Computed values

Crystal  Case  Functional  Remark  VBM of the upper half of the slab vs. vacuum [eV]  Lowest unoccupied state in the upper half of the slab, referenced to the vacuum level [eV]
initially bare amorphous HfO2, after adsorbing 10.0 HBr per nm²  1.20 nm² cell  r2SCAN+rVV10  a rebuilt layer, which a real surface needn't reach; one patch of a glass that a learned potential made  -7.33  -3.78
rearranged form of α-cristobalite SiO2(101) with NH2, after replacing 1.2 NH2 per nm² by Cl  1.63 nm² supercell  HSE06//r2SCAN+rVV10  the surface is metastable, as it has a lower form  -6.92  -0.81